Calculated properties

## N4Sc4Ti in I4/m
BEEF-vdW results
DOS within ~0.4 eV of E_F: 0.439 states/eV per atom

## Cu3SbSe4 in I-42m, Hf at the Sb position, 1 in 4
AM05 results
DOS within ~0.4 eV of E_F: 0.426 states/eV per atom

## Ag4Nb3O12Ta in Im-3m
PBEsol results
average high-frequency dielectric constant: 7.576
zero-frequency electronic refractive index (directional average): 2.752
double refraction (n_e − n_o): 0.000

## Sr2PbO4-type GeMn2O4
HSE06 results
remark: not the ground state
magnetic moment: 1.43 μ_B/atom